{"formula": "polar orthorhombic (Pca21) Hf0.5Zr0.5O2 with N on 3.12% of the anion sites and compensating vacancies on 1.56% of the O sites", "case": "(111) film at 0% biaxial strain, one quasi-random Hf16Zr16O61N2 cell", "xc": "r2SCAN+rVV10", "average volume per cation [Å^3]": 33.66, "⟨δ_polar⟩ of the anions from fluorite sites [Å]": 0.273, "half the trace of the in-plane stress tensor (tensile positive) [GPa]": 0.5}
{"formula": "amorphous GeO2", "case": "one He atom, at one cell's bottleneck, in a ring of 6 Ge and 6 O atoms, centred 2.1 Å from the nearest atom of the undisturbed glass, closest contact He to O 2.43 Å", "xc": "r2SCAN+rVV10", "remark": "not checked against measurements; a learned potential made the glass", "permeation activation energy EP (maximum along the most favorable pathway through the glass, measured from the free gas) [eV]": 0.17, "bottleneck energy of the easiest diffusion path through the glass, relative to the most stable site [eV]": 0.21, "zero-point energy correction to the permeation barrier [eV]": 0.04}
{"formula": "(Nd, Al) co-substituted perovskite SrTiO3 (1 Nd on Sr sites and 1 Al on Ti sites per 8 formula units)", "case": "space group P1, single quasi-random configuration, relaxed stress-free cell, referred to pseudocubic axes a ≤ b ≤ c", "xc": "LDA", "remark": "the same calculation in r2SCAN+rVV10 missed its lab check; the cell is polar, so this may be a frozen ferroelectric's response; omits the quantum motion that keeps real SrTiO3 non-polar", "soft-mode frequency along the a axis [1/cm]": 84, "soft-mode frequency (E ∥ b) [1/cm]": 94, "soft TO mode frequency for E ∥ c [1/cm]": 94, "fraction of the a-axis ionic permittivity due to the soft mode": 0.24, "proportion of the ionic dielectric response along b arising from the soft phonon": 0.26, "Δε_soft/ε_ion along c": 0.31}
{"formula": "uncovered (100) face of Si0.5Ge0.5, reconstructed into asymmetric dimers with primitive (2×2) periodicity", "case": "C atom (in C4H10AlO; bonded to 3 H and C; one of 2 alike) of reacted AlMe2(OiPr) (split into C4H10AlO (on Ge and Si) and CH3 (on Si)), adsorption density 0.82 nm⁻²", "xc": "r2SCAN+rVV10", "remark": "one random arrangement of the alloy; other products may be lower", "C-H bond distance [Å]": 1.09, "C-C bond distance [Å]": 1.51, "height z (z = 0 at the top heavy atom of the adsorbate-free surface) [Å]": 2.3}
{"formula": "reactant-complex minimum on the gas-phase potential energy surface for the silylation NiCl2 + SiHCl3 → Ni(SiCl3)Cl + HCl", "case": "in the S = 1 spin state", "xc": "ωB97M-V//ωB97X-D3(BJ)", "remark": "not checked against measurements", "relative enthalpy ΔH at 298 K (isolated reactants taken as zero) [kJ/mol]": -32.8}
{"formula": "In-Ga-Zn oxide (amorphous, 5:1:6 metal atomic ratio)", "case": "O atom (bonded to 4 In; 3.94 Å from the defect) at an O vacancy holding one H (charge -1; as H on metal; the missing O was bonded to 2 In and 2 Zn; nearest metals Zn at 1.8 Å, In at 1.9 Å, In at 1.9 Å, Zn at 2.5 Å and Zn at 3.1 Å)", "xc": "r2SCAN", "remark": "such values missed their lab check; a learned potential made the glass; the structure isn't a minimum in HSE06; metals trap two of the electrons, and in HSE06 such forms are almost never as stable as charge +1; the sign means little, as η is near 1", "C_Q(¹⁷O) [MHz]": -1.26, "quadrupolar asymmetry parameter ηQ": 0.98}
{"formula": "Al1 Sc1", "sg": "Pm-3m, cubic", "case": "Ni substitutional on Sc (Ni_Sc), rich limits from the elemental reference phases or the onset of spontaneous vacancy formation, neglecting secondary compound phases", "xc": "optB86b-vdW on r2SCAN geometries", "remark": "not checked against measurements; may not be converged with the cell's size", "heat of solution of bulk nickel at the Sc-rich limit [eV]": 0.34, "heat of solution of bulk nickel at the Al-rich limit [eV]": -0.61}
{"formula": "zinc blende AlN co-doped with 4.17% Be and 4.17% Si on the cation sites", "case": "stress-free, Al44Be2Si2N48 SQS supercell, one configuration", "xc": "r2SCAN", "remark": "not checked against measurements", "unit-cell edge length a [Å]": 4.348}